Relaxed structures from a DFT study of interstitial H near the interface of SiO2 on Ge(001)

They can include metastable forms and reference structures, such as a clean host or a free molecule. Learned potentials proposed many of the starting structures, and made any amorphous part.

A periodic cell (Ge96H5O71Si30, charge -1), relaxed in r2SCAN:
202
Lattice="11.3532 0 0 0 11.3532 0 -0.0758 -0.4005 28.642" pbc="T T T"
O 8.207 7.805 0.03
O 11.35 5.701 0.376
O 5.655 11.214 0.374
Ge 9.849 10.114 0.602
Ge 6.95 6.843 0.809
Ge 10.282 4.371 0.855
Ge 6.72 1.11 1.042
Ge 3.659 3.688 1.049
Ge 4.525 10.036 1.045
Ge 2.018 1.839 1.101
Ge 1.152 6.795 1.153
Ge 11.179 8.582 2.145
Ge 8.443 5.44 2.158
Ge 0.061 2.735 2.281
Ge 5.667 8.323 2.312
Ge 8.459 11.258 2.26
Ge 5.477 2.719 2.359
Ge 2.718 5.46 2.434
Ge 2.871 11.284 2.369
Ge 9.828 7.015 3.572
Ge 1.34 9.834 3.644
Ge 9.908 1.32 3.651
Ge 7.035 4.099 3.666
Ge 4.201 6.935 3.713
Ge 7.11 9.767 3.711
Ge 4.236 1.264 3.877
Ge 1.325 4.107 3.877
Ge 8.466 2.706 5.094
Ge 5.647 5.536 5.117
Ge 11.229 5.615 5.107
Ge 2.754 8.39 5.079
Ge 8.489 8.354 5.13
Ge 11.307 11.245 5.1
Ge 2.781 2.687 5.238
Ge 5.683 11.173 5.175
Ge 9.842 4.169 6.526
Ge 1.344 6.987 6.537
Ge 7.042 6.962 6.546
Ge 4.181 9.781 6.534
Ge 9.902 9.801 6.531
Ge 1.336 1.277 6.59
Ge 7.082 1.28 6.558
Ge 4.229 4.135 6.573
Ge 11.274 2.747 7.944
Ge 5.605 8.369 7.945
Ge 5.64 2.698 7.976
Ge 2.779 5.56 7.953
Ge 8.442 5.553 7.982
Ge 11.305 8.402 7.984
Ge 2.77 11.206 7.97
Ge 8.485 11.211 7.963
Ge 4.195 1.273 9.382
Ge 9.881 1.314 9.358
Ge 1.362 4.135 9.381
Ge 7.046 4.124 9.404
Ge 4.2 6.967 9.38
Ge 9.87 6.973 9.4
Ge 1.358 9.819 9.417
Ge 7.02 9.798 9.357
Ge 5.609 -0.151 10.797
Ge 11.288 -0.067 10.798
Ge 2.773 2.691 10.801
Ge 8.458 2.681 10.799
Ge 5.611 5.54 10.799
Ge 11.303 5.548 10.81
Ge 2.803 8.399 10.795
Ge 8.431 8.409 10.798
Ge 7.029 1.257 12.214
Ge 4.213 4.095 12.207
Ge 9.896 4.074 12.206
Ge 1.383 7.002 12.193
Ge 7.011 6.982 12.218
Ge 9.816 9.904 12.184
Ge 1.355 1.3 12.274
Ge 4.195 9.807 12.257
Ge 8.454 5.513 13.539
Ge 11.298 8.525 13.495
Ge 5.631 2.653 13.634
Ge 2.805 5.535 13.576
Ge 2.758 -0.145 13.694
Ge 8.393 -0.115 13.723
Ge 11.276 2.688 13.727
Ge 5.593 8.382 13.692
Ge 9.933 6.992 14.773
Ge 7.08 4.09 14.99
Ge 4.173 1.28 15.101
Ge 1.349 4.216 15.05
Ge 4.147 6.962 15.078
Ge 1.324 9.803 15.121
Ge 9.816 1.284 15.194
Ge 6.98 9.771 15.174
Ge 0.426 6.219 16.139
Ge 5.472 5.314 16.324
Ge 2.26 7.891 16.309
Ge 8.71 8.413 16.28
Ge 2.997 3.013 16.358
Ge 8.761 3.096 16.461
Ge 10.971 10.921 16.547
Ge 5.53 -0.14 16.568
H 9.848 4.159 16.637
O 10.006 9.469 16.812
O 4.214 4.197 16.863
O 6.677 0.897 17.422
O 10.952 6.188 17.697
O 8.312 7.53 17.745
O 6.397 5.679 17.795
H 2.542 8.171 17.78
O 4.551 10.397 17.826
O 2.298 2.422 17.872
O 8.238 2.806 18.123
O 5.808 8.157 18.104
O 11.164 0.053 18.228
Si 6.95 7.054 18.462
Si 7.006 1.905 18.66
O 1.086 4.522 18.923
Si 5.167 9.379 18.948
O 5.722 2.809 19.004
Si 2.118 3.321 19.221
Si 0.159 5.817 19.17
O 8.87 10.437 19.336
O 3.508 4.054 19.579
Si 10.442 10.828 19.587
O 0.974 7.09 19.774
O 6.305 10.098 19.801
O 4.072 8.762 19.944
O 7.39 1.114 20.007
O 11.145 9.428 19.996
Si 4.959 3.671 20.128
O 10.261 5.567 20.129
O 7.229 6.955 20.062
Si 7.626 10.883 20.27
O 1.729 2.362 20.453
O 5.644 5.067 20.464
O 10.514 0.567 20.725
O 10.243 3.02 20.679
Si 0.588 8.305 20.789
Si 6.914 5.761 21.135
Si 9.728 4.438 21.165
O 8.122 4.71 21.234
Si 3.452 8.358 21.38
O 1.952 8.949 21.388
O 4.871 2.868 21.527
O 3.363 6.74 21.532
O 7.833 10.579 21.828
Si 10.181 1.701 21.902
O 1.662 4.527 21.87
Si 1.516 2.866 21.993
O 11.153 7.685 22.07
H 8.899 2.332 22.314
Si 2.655 5.651 22.519
O 0.232 2.196 22.646
O 6.481 6.276 22.625
O 4.305 9.035 22.579
O 10.335 4.729 22.661
O 2.752 2.426 22.956
Si 4.164 3.204 22.95
O 9.818 0.44 23.104
Si 8.313 -0.037 23.21
O 3.862 4.791 23.194
O 7.262 1.186 23.476
O 1.761 6.543 23.544
O 4.889 0.11 23.571
Si 0.368 7.393 23.562
Si 4.4 9.966 23.902
O 5.154 2.677 24.097
Si 9.912 5.159 24.137
O 8.313 5.269 24.148
Si 7.042 6.232 24.148
Si 5.855 1.227 24.226
O 0.62 8.823 24.261
O 10.631 6.582 24.435
O 8.026 10.258 24.418
O 7.509 7.718 24.534
O 2.938 10.116 24.561
O 5.506 9.349 24.925
Si 7.105 9.158 25.124
Si 1.655 9.482 25.283
O 10.247 4.15 25.375
O 6.109 5.659 25.373
O 6.091 1.004 25.83
O 8.309 2.452 26.059
O 0.86 10.578 26.189
O 2.222 8.309 26.256
Si 9.226 3.7 26.546
H 9.665 7.828 26.655
O 7.483 9.149 26.72
Si 6.901 2.044 26.763
Si 6.55 4.964 26.785
O 6.033 3.427 26.907
O 8.184 4.92 26.931
Si 8.67 8.437 27.561
Si 2.461 8.351 27.84
Si 0.844 10.856 27.781
O 9.979 3.251 27.905
O 1.706 0.841 28.074
O 5.962 5.785 28.069
O 7.266 1.443 28.211
O 3.967 8.805 28.199
H 3.934 3.645 28.257
O 10.772 -0.319 28.53
O 2.103 6.913 28.451
O 1.482 9.507 28.48

A periodic cell (Ge96H5O71Si30, charge -1), relaxed in r2SCAN:
202
Lattice="11.3532 0 0 0 11.3532 0 -0.0758 -0.4005 28.642" pbc="T T T"
O 11.336 5.705 0.384
O 5.646 11.21 0.366
Ge 9.826 10.105 0.634
Ge 6.918 6.842 0.788
Ge 10.271 4.377 0.88
Ge 6.708 1.109 1.035
Ge 3.644 3.686 1.044
Ge 4.501 10.039 1.019
Ge 2 1.842 1.108
Ge 1.138 6.79 1.174
Ge 8.429 5.464 2.153
Ge 11.166 8.578 2.164
Ge 0.046 2.734 2.296
Ge 5.634 8.319 2.296
Ge 8.434 11.258 2.274
Ge 5.464 2.718 2.353
Ge 2.703 5.449 2.444
Ge 2.859 11.284 2.366
Ge 9.813 7.016 3.585
Ge 1.33 9.836 3.65
Ge 9.89 1.318 3.658
Ge 7.022 4.108 3.655
Ge 4.182 6.934 3.714
Ge 7.08 9.759 3.707
Ge 4.225 1.263 3.875
Ge 1.313 4.099 3.89
Ge 8.45 2.711 5.092
Ge 5.633 5.535 5.114
Ge 11.215 5.611 5.116
Ge 2.739 8.387 5.084
Ge 8.465 8.354 5.132
Ge 11.293 11.244 5.104
Ge 2.771 2.679 5.243
Ge 5.665 11.169 5.176
Ge 9.828 4.162 6.532
Ge 1.329 6.983 6.543
Ge 7.027 6.957 6.548
Ge 4.168 9.777 6.539
Ge 9.886 9.799 6.53
Ge 1.325 1.27 6.594
Ge 7.068 1.279 6.555
Ge 4.218 4.132 6.572
Ge 11.264 2.739 7.946
Ge 5.591 8.363 7.948
Ge 5.629 2.696 7.976
Ge 8.427 5.549 7.984
Ge 2.768 5.553 7.954
Ge 11.286 8.398 7.985
Ge 2.758 11.2 7.975
Ge 8.471 11.21 7.962
Ge 4.188 1.269 9.381
Ge 9.87 1.307 9.36
Ge 1.353 4.126 9.381
Ge 7.031 4.123 9.407
Ge 4.187 6.959 9.383
Ge 9.856 6.966 9.403
Ge 1.345 9.811 9.417
Ge 7.011 9.79 9.357
Ge 11.274 -0.08 10.799
Ge 2.767 2.685 10.804
Ge 8.453 2.685 10.795
Ge 5.597 5.537 10.809
Ge 11.295 5.542 10.807
Ge 2.785 8.387 10.794
Ge 8.415 8.398 10.804
Ge 5.602 11.195 10.793
Ge 7.032 1.251 12.198
Ge 4.199 4.092 12.218
Ge 9.889 4.078 12.208
Ge 1.373 6.984 12.199
Ge 6.995 6.976 12.236
Ge 4.184 9.795 12.244
Ge 9.813 9.88 12.187
Ge 1.345 1.289 12.266
Ge 11.284 8.49 13.508
Ge 5.633 2.641 13.616
Ge 2.79 5.53 13.6
Ge 8.447 5.509 13.557
Ge 2.74 -0.171 13.677
Ge 8.398 -0.119 13.706
Ge 11.28 2.691 13.713
Ge 5.566 8.382 13.703
Ge 9.911 6.989 14.821
Ge 7.078 4.066 14.989
Ge 4.164 1.262 15.051
Ge 1.325 4.212 15.073
Ge 4.13 6.957 15.11
Ge 1.33 9.756 15.117
Ge 9.834 1.275 15.164
Ge 6.968 9.792 15.151
Ge 0.363 6.177 16.222
Ge 3.014 2.991 16.315
Ge 5.491 5.31 16.319
Ge 8.683 8.458 16.286
Ge 8.785 3.073 16.434
Ge 2.223 7.85 16.367
Ge 5.529 -0.108 16.539
Ge 11.006 10.921 16.511
H 9.87 4.138 16.579
O 4.207 4.202 16.802
O 9.959 9.537 16.828
O 6.633 1.017 17.336
O 2.42 2.34 17.848
O 6.467 5.674 17.76
O 10.834 6.054 17.761
O 8.246 7.665 17.786
H 2.523 8.19 17.823
O 4.603 10.426 17.829
O 8.357 2.73 18.119
O -0.045 0.026 18.198
O 5.675 8.065 18.151
Si 6.919 7.061 18.477
Si 7.001 1.978 18.601
O 1.16 4.447 18.753
O 5.837 3.026 18.911
Si 5.182 9.385 18.945
Si 2.224 3.297 19.154
Si 0.107 5.583 19.186
O 8.97 10.691 19.311
O 3.566 4.093 19.504
Si 10.574 10.781 19.528
O 6.463 9.996 19.687
O 11.055 9.27 19.832
O 0.786 6.884 19.872
O 7.226 1.137 19.951
O 4.071 8.94 20.004
Si 5.009 3.726 20.114
O 10.318 4.961 20.116
O 7.258 6.956 20.062
Si 7.644 10.954 20.191
O 1.769 2.408 20.412
O 5.589 5.168 20.516
Si 0.476 8.214 20.746
O 10.91 0.379 20.785
O 9.619 2.629 21.211
Si 6.864 5.838 21.199
Si 9.571 4.241 21.347
O 8.056 4.76 21.327
O 1.84 8.913 21.272
O 4.904 2.825 21.419
O 3.311 6.779 21.419
Si 3.372 8.393 21.354
O 1.651 4.589 21.793
O 7.893 10.685 21.751
Si 10.522 1.469 21.918
Si 1.759 2.936 21.972
O 11 7.76 22.07
Si 2.627 5.72 22.473
O 0.457 2.168 22.58
O 6.542 6.52 22.643
O 4.145 9.011 22.632
O 10.314 4.616 22.742
O 3 2.642 22.891
Si 4.543 3.478 22.968
H 5.899 4.16 22.991
O 9.684 0.702 23.085
Si 8.19 0.085 23.155
O 3.79 4.971 23.258
O 7.158 1.293 23.419
O 1.696 6.656 23.43
Si 0.3 7.46 23.532
O 4.919 0.026 23.572
Si 4.362 9.926 23.945
Si 9.894 5.174 24.19
O 8.3 5.302 24.158
Si 7.04 6.29 24.178
O 0.572 8.889 24.239
Si 5.767 1.217 24.262
O 4.967 2.571 24.294
O 7.976 10.323 24.315
O 10.615 6.602 24.422
O 7.579 7.744 24.646
O 2.93 10.12 24.667
O 5.506 9.287 24.918
Si 7.117 9.211 25.113
Si 1.605 9.484 25.31
O 10.236 4.187 25.436
O 6.11 5.708 25.405
O 6.162 0.914 25.832
O 8.328 2.438 26.066
O 0.798 10.576 26.214
O 2.112 8.277 26.274
Si 9.209 3.698 26.587
Si 6.908 2.015 26.747
H 9.654 7.881 26.663
O 7.543 9.325 26.693
Si 6.523 4.943 26.785
O 6.03 3.395 26.868
O 8.156 4.904 26.964
Si 8.646 8.498 27.548
Si 2.42 8.35 27.847
Si 0.806 10.856 27.808
O 9.962 3.24 27.942
O 1.676 0.837 28.085
O 5.916 5.712 28.099
O 7.266 1.452 28.217
O 3.928 8.838 28.158
H 3.914 3.641 28.25
O 2.113 6.917 28.495
O 1.444 9.502 28.499
O 10.743 -0.316 28.572
O 8.012 7.441 28.576

A periodic cell (Ge96H5O71Si30, charge -1), relaxed in r2SCAN:
202
Lattice="11.3532 0 0 0 11.3532 0 -0.0758 -0.4005 28.642" pbc="T T T"
O 11.338 5.707 0.389
O 5.638 11.219 0.405
Ge 9.829 10.116 0.629
Ge 6.917 6.871 0.816
Ge 10.262 4.384 0.877
Ge 6.693 1.123 1.07
Ge 1.998 1.841 1.104
Ge 3.641 3.691 1.063
Ge 4.508 10.042 1.076
Ge 1.139 6.793 1.18
Ge 8.43 5.478 2.163
Ge 11.166 8.586 2.165
Ge 0.045 2.743 2.294
Ge 5.648 8.333 2.345
Ge 8.445 11.276 2.279
Ge 5.456 2.733 2.386
Ge 2.852 11.296 2.388
Ge 2.704 5.46 2.458
Ge 9.815 7.029 3.597
Ge 9.893 1.335 3.67
Ge 7.021 4.127 3.673
Ge 4.181 6.943 3.737
Ge 1.323 9.846 3.663
Ge 7.096 9.783 3.732
Ge 4.217 1.276 3.9
Ge 1.31 4.108 3.898
Ge 8.451 2.728 5.105
Ge 5.634 5.55 5.138
Ge 11.217 5.622 5.127
Ge 2.736 8.402 5.1
Ge 11.291 11.258 5.12
Ge 8.475 8.37 5.153
Ge 5.668 11.187 5.194
Ge 2.767 2.695 5.264
Ge 9.829 4.179 6.547
Ge 1.324 1.283 6.612
Ge 7.071 1.299 6.572
Ge 4.218 4.147 6.593
Ge 1.329 6.997 6.558
Ge 7.029 6.976 6.566
Ge 4.168 9.793 6.553
Ge 9.89 9.815 6.553
Ge 5.632 2.714 7.996
Ge 11.265 2.756 7.963
Ge 2.769 5.571 7.973
Ge 8.43 5.566 8
Ge 5.594 8.385 7.965
Ge 11.291 8.413 8.005
Ge 2.76 11.215 7.993
Ge 8.473 11.229 7.981
Ge 4.19 1.288 9.398
Ge 9.875 1.325 9.38
Ge 1.353 4.144 9.399
Ge 7.037 4.141 9.426
Ge 4.189 6.982 9.399
Ge 9.857 6.983 9.421
Ge 1.348 9.825 9.438
Ge 7.012 9.815 9.377
Ge 5.605 -0.131 10.816
Ge 11.278 -0.063 10.82
Ge 2.769 2.703 10.819
Ge 8.461 2.705 10.816
Ge 5.603 5.564 10.821
Ge 11.295 5.559 10.826
Ge 2.788 8.404 10.819
Ge 8.419 8.42 10.819
Ge 7.041 1.277 12.223
Ge 4.203 4.12 12.222
Ge 9.894 4.097 12.236
Ge 1.372 6.997 12.222
Ge 9.815 9.898 12.208
Ge 1.349 1.309 12.286
Ge 6.999 7.003 12.252
Ge 4.185 9.821 12.262
Ge 11.286 8.508 13.53
Ge 5.648 2.693 13.623
Ge 2.79 5.536 13.618
Ge 8.454 5.541 13.575
Ge 2.747 -0.143 13.702
Ge 8.394 -0.109 13.732
Ge 11.288 2.703 13.742
Ge 5.567 8.409 13.715
Ge 9.922 7.003 14.851
Ge 4.184 1.315 15.045
Ge 7.081 4.117 15.018
Ge 1.338 4.216 15.11
Ge 4.122 6.985 15.106
Ge 1.329 9.778 15.136
Ge 9.833 1.287 15.187
Ge 6.959 9.806 15.182
Ge 0.382 6.184 16.246
Ge 5.479 5.368 16.343
Ge 8.67 8.459 16.312
Ge 3.053 3.017 16.355
Ge 8.794 3.106 16.434
Ge 2.225 7.872 16.377
Ge 5.538 -0.04 16.54
Ge 10.998 10.925 16.537
H 9.889 4.162 16.56
O 4.212 4.257 16.85
O 9.937 9.551 16.845
O 6.691 1.029 17.347
O 6.331 5.77 17.847
O 10.875 6.007 17.779
O 8.223 7.641 17.804
H 2.538 8.209 17.831
O 4.539 10.569 17.825
O 2.618 2.361 17.937
O 5.675 8.252 17.935
O 8.348 2.808 18.116
O -0.035 -0.007 18.226
Si 6.813 7.198 18.457
Si 7.056 1.978 18.625
O 1.302 4.457 18.749
Si 5.158 9.477 18.865
O 5.821 2.937 18.981
Si 2.364 3.342 19.211
Si 0.113 5.466 19.201
O 9.021 10.586 19.391
Si 10.636 10.663 19.549
O 6.433 10.083 19.616
O 3.68 4.151 19.699
O 11.123 9.128 19.718
O 0.811 6.739 19.941
O 4.098 8.894 19.913
O 7.341 1.126 19.953
O 10.349 4.721 20.021
O 6.912 7.295 20.071
Si 5.17 3.771 20.193
Si 7.668 10.924 20.192
O 1.853 2.418 20.433
O 5.968 5.076 20.587
Si 0.521 8.127 20.713
O 11.059 0.131 20.864
H 7.967 3.547 20.908
O 9.874 2.46 20.952
Si 9.318 4.104 21.179
Si 7.011 6.122 21.225
O 1.893 8.842 21.211
Si 3.437 8.39 21.297
O 8.52 5.676 21.372
O 3.433 6.763 21.436
O 5.043 2.921 21.567
Si 10.576 1.356 21.834
O 7.808 10.62 21.765
O 1.686 4.535 21.904
Si 1.673 2.878 21.982
O 11.072 7.765 22.071
Si 2.707 5.702 22.45
O 4.212 9.117 22.523
O 0.483 2.019 22.611
O 10.073 4.221 22.692
O 6.413 6.517 22.717
O 2.905 2.481 22.943
Si 4.288 3.3 22.95
O 9.688 0.645 23.015
Si 8.208 0.048 23.128
O 3.929 4.877 23.145
O 7.184 1.267 23.401
O 1.803 6.635 23.424
Si 0.338 7.353 23.509
O 4.818 0.165 23.605
Si 4.353 9.994 23.877
Si 9.813 4.995 24.056
Si 5.81 1.276 24.236
O 5.19 2.763 24.16
O 8.232 5.28 24.18
Si 7.032 6.332 24.208
O 10.653 6.373 24.236
O 0.546 8.728 24.341
O 8.009 10.344 24.341
O 2.891 10.066 24.557
O 7.591 7.778 24.663
O 5.516 9.371 24.84
Si 7.115 9.246 25.111
Si 1.625 9.417 25.305
O 10.176 4.12 25.393
O 6.084 5.762 25.435
O 6.082 1.004 25.823
O 8.269 2.448 26.09
O 0.843 10.534 26.204
O 2.231 8.274 26.286
Si 9.178 3.703 26.581
H 9.609 7.918 26.645
O 7.492 9.352 26.704
Si 6.85 2.064 26.776
Si 6.506 4.989 26.81
O 5.979 3.448 26.877
O 8.136 4.916 26.979
Si 8.612 8.53 27.548
Si 0.836 10.834 27.796
O 9.941 3.254 27.937
Si 2.466 8.336 27.87
O 1.697 0.822 28.079
O 5.905 5.747 28.13
O 7.191 1.48 28.234
O 3.967 8.804 28.226
H 3.921 3.652 28.273
O 10.767 -0.333 28.545
O 2.113 6.902 28.492
O 1.477 9.49 28.499
O 7.995 7.47 28.582

A periodic cell (Ge96H5O71Si30, net moment 1 μB), relaxed in r2SCAN:
202
Lattice="11.3532 0 0 0 11.3532 0 -0.0758 -0.4005 28.642" pbc="T T T"
O 0.041 5.664 0.375
O 5.664 11.181 0.385
Ge 9.835 10.048 0.585
Ge 10.342 4.317 0.829
Ge 6.996 6.828 0.944
Ge 6.754 1.066 1.026
Ge 3.7 3.663 1.009
Ge 4.548 9.985 1.03
Ge 2.053 1.809 1.086
Ge 1.192 6.766 1.136
Ge 11.207 8.547 2.139
Ge 8.557 5.444 2.195
Ge 0.102 2.693 2.29
Ge 5.522 2.708 2.327
Ge 8.484 11.213 2.267
Ge 2.765 5.429 2.413
Ge 5.683 8.311 2.377
Ge 2.901 11.251 2.36
Ge 9.927 1.293 3.639
Ge 7.08 4.095 3.636
Ge 9.903 6.996 3.603
Ge 1.363 9.812 3.628
Ge 4.21 6.909 3.726
Ge 7.128 9.762 3.733
Ge 4.277 1.251 3.844
Ge 1.364 4.089 3.859
Ge 8.491 2.69 5.085
Ge 5.679 5.509 5.112
Ge 11.285 5.592 5.131
Ge 8.523 8.335 5.136
Ge 2.766 8.371 5.087
Ge 11.332 11.224 5.094
Ge 2.821 2.667 5.223
Ge 5.705 11.171 5.187
Ge 9.873 4.145 6.516
Ge 7.074 6.939 6.529
Ge 4.206 9.764 6.524
Ge 9.931 9.785 6.525
Ge 1.371 1.257 6.566
Ge 7.108 1.274 6.556
Ge 4.261 4.111 6.561
Ge 1.377 6.969 6.553
Ge 11.308 2.722 7.932
Ge 5.64 8.349 7.933
Ge 5.669 2.687 7.984
Ge 2.818 5.536 7.956
Ge 8.471 5.535 7.976
Ge 11.325 8.385 7.991
Ge 2.798 11.189 7.965
Ge 8.51 11.195 7.96
Ge 9.91 1.297 9.34
Ge 7.048 9.778 9.345
Ge 4.221 1.258 9.371
Ge 1.392 4.11 9.365
Ge 7.069 4.124 9.399
Ge 4.242 6.946 9.363
Ge 9.888 6.956 9.394
Ge 1.381 9.806 9.405
Ge 11.304 -0.086 10.792
Ge 2.8 2.672 10.802
Ge 8.495 2.682 10.779
Ge -0.022 5.53 10.793
Ge 5.636 5.533 10.816
Ge 2.838 8.378 10.765
Ge 8.448 8.387 10.805
Ge 5.635 11.182 10.788
Ge 7.069 1.251 12.166
Ge 4.233 4.078 12.21
Ge 9.926 4.071 12.192
Ge 1.431 6.971 12.152
Ge 7.022 6.98 12.241
Ge 4.208 9.785 12.229
Ge 9.845 9.875 12.175
Ge 1.367 1.285 12.257
Ge 8.479 5.496 13.546
Ge 0.008 8.488 13.459
Ge 5.667 2.619 13.609
Ge 2.815 5.52 13.588
Ge 2.755 -0.184 13.663
Ge 8.424 -0.104 13.691
Ge 11.31 2.692 13.715
Ge 5.587 8.393 13.711
Ge 9.981 6.99 14.732
Ge 4.173 1.245 15.028
Ge 7.107 4.049 14.974
Ge 1.341 4.223 15.074
Ge 4.137 6.955 15.092
Ge 1.354 9.749 15.114
Ge 6.963 9.854 15.138
Ge 9.855 1.285 15.156
Ge 8.727 8.494 16.11
Ge 0.367 6.185 16.229
Ge 3.046 2.987 16.302
Ge 5.491 5.287 16.275
Ge 2.241 7.846 16.371
Ge 8.787 3.058 16.459
Ge 11.013 10.922 16.506
Ge 5.49 -0.093 16.594
H 9.869 4.123 16.624
O 4.256 4.16 16.833
O 9.94 9.557 16.806
O 6.437 1.153 17.4
O 8.297 7.483 17.457
O 6.429 5.634 17.729
O 10.853 6.015 17.767
H 2.554 8.184 17.824
O 2.536 2.346 17.869
O 4.581 10.377 17.852
O 5.804 8.102 18.016
O 8.357 2.675 18.13
O 11.273 0.018 18.2
Si 7.009 7.037 18.301
Si 6.977 2.015 18.676
O 1.307 4.511 18.69
Si 5.205 9.301 18.921
O 5.941 3.146 19.12
Si 2.294 3.319 19.148
Si 0.171 5.553 19.176
O 8.943 10.619 19.326
Si 10.551 10.728 19.52
O 3.608 4.055 19.697
O 6.42 9.96 19.724
O 7.497 6.989 19.828
O 11.084 9.229 19.789
O 0.833 6.857 19.869
O 4.128 8.691 19.943
O 7.2 1.084 19.963
O 10.464 4.83 20.125
Si 5.117 3.957 20.236
Si 7.618 10.902 20.208
O 1.66 2.424 20.331
O 5.623 5.45 20.52
Si 0.516 8.197 20.727
O 10.883 0.301 20.798
O 8.014 4.642 20.971
Si 7.077 5.977 21.045
O 9.563 2.546 21.141
O 1.89 8.903 21.218
Si 9.513 4.163 21.253
Si 3.409 8.356 21.358
O 3.277 6.756 21.618
O 5.132 3.201 21.666
O 7.86 10.65 21.77
Si 10.441 1.407 21.891
Si 1.616 2.886 21.889
O 1.607 4.53 21.852
O 11.039 7.748 22.042
O 7.135 6.675 22.447
O 4.202 9.121 22.541
O 0.36 2.143 22.554
Si 2.532 5.677 22.581
O 2.897 2.407 22.729
O 10.048 4.576 22.721
Si 4.209 3.322 22.989
O 9.641 0.673 23.091
Si 8.146 0.067 23.164
O 3.682 4.817 23.331
O 7.125 1.305 23.371
O 1.546 6.516 23.549
O 4.794 0.168 23.591
Si 0.17 7.392 23.552
H 5.364 6.386 23.829
Si 4.314 10.009 23.896
Si 5.767 1.281 24.245
O 5.053 2.726 24.209
Si 9.596 5.17 24.159
Si 6.784 6.375 24.187
O 8.005 5.223 24.267
O 10.354 6.603 24.317
O 0.495 8.791 24.298
O 7.913 10.375 24.362
O 2.828 10.116 24.521
O 7.479 7.798 24.661
O 5.432 9.423 24.916
Si 7.038 9.244 25.13
Si 1.582 9.446 25.278
O 10.123 4.232 25.395
O 6.116 0.994 25.809
O 6.226 5.892 25.839
O 8.344 2.417 26.084
O 2.209 8.294 26.236
O 0.801 10.54 26.203
Si 9.236 3.667 26.619
H 9.53 7.834 26.614
O 7.471 9.381 26.715
Si 6.926 2.016 26.769
O 6.057 3.377 26.954
Si 6.59 4.932 27.027
O 8.226 4.791 27.241
Si 8.55 8.477 27.509
Si 2.478 8.325 27.816
Si 0.834 10.818 27.795
O 10.12 3.157 27.891
O 1.697 0.807 28.07
O 7.314 1.356 28.193
H 3.934 3.605 28.206
O 3.988 8.765 28.184
O 2.121 6.885 28.426
O 5.969 5.465 28.47
O 1.508 9.478 28.477
O 10.778 -0.373 28.575
O 7.896 7.466 28.563
